Task: estimate the r²SCAN+rVV10 result for RbTl3O2F4 (Pmc21, #26).
Answer: density 7.96 g/cm³ and cohesive energy 3.51 eV/atom

Task: estimate the r²SCAN+rVV10 result for K2ZrO3 (C2/m, #12).
Answer: density 3.95 g/cm³, energy above competing phases 6 meV/atom and cohesive energy 5.47 eV/atom
Experimentally, K2ZrO3 (Pnma) has a density of 3.3 g/cm³ (single crystal, X-ray density, X-ray diffraction).

Task: estimate the PBE result for Pt2TiAl (Fm-3m, #225).
Answer: density 12.45 g/cm³, energy above competing phases 60 meV/atom, cohesive energy 5.87 eV/atom and states at Fermi level 0.82 per eV per atom

Q: What does r²SCAN+rVV10 give for CsRu2P2 (I4/mmm, #139)?
A: The density is 5.87 g/cm³, the cohesive energy is 4.98 eV/atom and the states at Fermi level is 0.47 per eV per atom.

Q: What does r2SCAN give for ScAl2N3 (Cmc21, #36)?
A: The density is 3.39 g/cm³, the energy above competing phases is 119 meV/atom and the cohesive energy is 5.96 eV/atom.

Task: estimate the r2SCAN result for Os2B3 (P63/mmc, #194).
Answer: density 14.35 g/cm³, cohesive energy 7.24 eV/atom and states at Fermi level 0.16 per eV per atom
Experiment gives it a density of 14.48 g/cm³ (hexagonal, theoretical density from lattice).

Q: What does r2SCAN give for LaThAl3 (Cmcm, #63)?
A: The density is 5.78 g/cm³, the energy above competing phases is 28 meV/atom, the cohesive energy is 4.59 eV/atom and the states at Fermi level is 0.51 per eV per atom.

Q: What does r2SCAN give for ordered Mg0.6Zn0.4F2 (C2/m, #12)?
A: The density is 3.83 g/cm³, the energy above competing phases is 20 meV/atom and the cohesive energy is 4.44 eV/atom.